Formula, Space group, System, Method, Remark, "Lowest-lying phonon scattering resonance frequency, phase-shift derived, sharp or broad [THz]"
3C-carborundum, F-43m, "C-site Er, charge +3, Er relaxed off the site, like an interstitial beside a vacancy", PBEsol (partly with r2SCAN force constants) + T-matrix, "not checked against measurements; the defect's scattering is probably a little low; a charged defect's resonance can depend on the cell's size; from a small supercell, whose images affect the defect strongly", 2.2